Calculated properties

Task: estimate the DFT (r2SCAN) result for CsAuI2 in I41/amd.
Answer: magnetic moment 0.00 μB/atom

Q: What does r2SCAN+U give for BiMn7O12 in Cm?
A: The largest atomic moment is 3.47 μB, the magnetisation is 1.55 T, the size of the spin polarisation at Fermi level is 100 % and the lead of parallel spins over the best other order is 18 meV per magnetic atom.

Task: estimate the r2SCANh result for trigonal KLi2NbO4 in P3121, #152.
Answer: computed least direct gap 6.10 eV, density 3.24 g/cm³ and energy above competing phases 46 meV/atom

Task: estimate the r2SCAN+rVV10 result for monoclinic LaY3I6 in Cm, #8.
Answer: magnetic moment 0.00 μB/atom

Q: What does DFT (r2SCAN) give for Lu3Os8B6 in Fmmm?
A: The density is 15.60 g/cm³, the energy above competing phases is 73 meV/atom, the cohesive energy is 7.18 eV/atom and the states at Fermi level is 0.54 per eV per atom.

Q: What does DFT (r2SCAN) give for NbBeSi in Pnma?
A: The volume is 12.6 Å³/atom.

Q: What does r2SCAN+rVV10 give for orthorhombic C4N6 in Cmce, #64?
A: The computed band gap is 1.61 eV.

As measured, HfSnS3 (Pnma) has a density of 5.578 g/cm³ (orthorhombic, calculated from X-ray cell).
Q: What does r2SCAN+rVV10 give for orthorhombic HfSnS3 in Pnma, #62?
A: The density is 5.52 g/cm³, the energy above competing phases is -12 meV/atom and the cohesive energy is 5.18 eV/atom.

Task: estimate the GW (G₀W₀@r2SCAN) result for rhombohedral CsHg2I5 in R32, #155 (start: r²SCAN).
Answer: computed band gap 2.61 eV

Task: estimate the DFT (PBE) result for YCuS2 in P21/c.
Answer: density 4.80 g/cm³, energy above competing phases 5 meV/atom and cohesive energy 4.85 eV/atom

Q: What does r2SCAN+U give for monoclinic Na3Ni4O8 in C2/m, #12?
A: The volume is 10.2 Å³/atom.

Task: estimate the DFT (r2SCAN) result for tetragonal titanium nitride fluoride in I41md, #109.
Answer: formation energy -2.35 eV/atom

Q: What does DFT (PBE) give for cubic Ti3As in Pm-3n, #223?
A: The formation energy is -0.50 eV/atom.

Task: estimate the r2SCAN+U result for tetragonal K2CoFeO4 in I-4, #82.
Answer: density 3.51 g/cm³ and energy above competing phases 7 meV/atom

Task: estimate the r2SCAN+U result for Ruddlesden–Popper potassium tetrafluoronickelate(II).
Answer: density 3.37 g/cm³ and energy above competing phases -8 meV/atom

Q: What does DFT (r2SCAN) give for NaFeN in P4/nmm?
A: The computed band gap is 0.00 eV.

Q: What does DFT (r2SCAN) give for Ti2AgAu in Pmm2 (no spin)?
A: The formation energy is -0.13 eV/atom.

Task: estimate the hybrid DFT (HSE06) result for tetragonal Rb2MnF5 in P4/mmm, #123.
Answer: volume 19.6 Å³/atom

Q: What does r2SCAN+U give for KCrV2O7 in P2/c (remark: the magnetic order is undecided)?
A: The magnetic moment is 0.27 μB/atom.

Q: What does DD-r2SCANH with spin-orbit coupling give for monoclinic zinc disulfate in C2, #5?
A: The excess of the least direct gap over the band gap by DD-r2SCANH is 0.19 eV.

Q: What does r2SCAN+U+rVV10 give for rhombohedral MnNbBr6 in R-3, #148?
A: The computed least direct gap is 0.53 eV.

Q: What does r2SCAN+rVV10 give for tetragonal gadolinium oxychloride in P4/nmm, #129?
A: The density is 6.73 g/cm³, the energy above competing phases is -174 meV/atom and the cohesive energy is 6.28 eV/atom.

Q: What does DFT (PBE) give for tetragonal ScFe2P2 in I4/mmm, #139?
A: The formation energy is -0.99 eV/atom.

Task: estimate the r2SCAN+rVV10 result for orthorhombic SrMnO2 in Cmcm, #63.
Answer: formation energy -2.46 eV/atom

Q: What does hybrid DFT (HSE06) give for orthorhombic NbIBr2Cl in Immm, #71?
A: The computed band gap is 1.58 eV.

Task: estimate the DFT (r2SCAN) result for orthorhombic yttrium(III) telluride in Immm, #71.
Answer: magnetic moment 0.00 μB/atom

Q: What does DFT (PBE) give for trigonal lithium hexafluoroplumbate in P-31m, #162?
A: The formation energy is -2.41 eV/atom.

Task: estimate the hybrid DFT (HSE06) result for triclinic WSeBr4 in P-1, #2.
Answer: computed band gap 1.95 eV

Experiment gives Ho2O3 (Ia-3) a density of 8.4 g/cm³ (298 K).
Task: estimate the DFT (r2SCAN) result for hexagonal holmium(III) oxide.
Answer: density 9.48 g/cm³ and energy above competing phases 54 meV/atom

Task: estimate the DFT (PBE) result for cubic ScIr3B in Pm-3m, #221.
Answer: formation energy -0.64 eV/atom

Q: What does hybrid DFT (HSE06) give for rhombohedral Li6MgZrO6 in R3, #146?
A: The computed band gap is 6.71 eV.

Q: What does a fit to the RPA's screening (on r2SCAN's bands) give for tetragonal lithium tetrahydroberyllate in P-42c, #112?
A: The inverse range of the screening is 1.05 Å⁻¹.